Simulation summary

Hf3TaMn3Fe5 in P3m1 by r2SCAN meta-GGA => ħω_p 2.09 eV, rms electron group velocity at E_F 2.22 ×10⁵ m/s, λ × ρ_0 27.5 ×10⁻¹⁶ Ω m², smallest principal plasma frequency 2.00 eV, highest plasma frequency ω_p in any direction 2.26 eV, resistivity–mean free path product along the best axis 22.5 ×10⁻¹⁶ Ω m²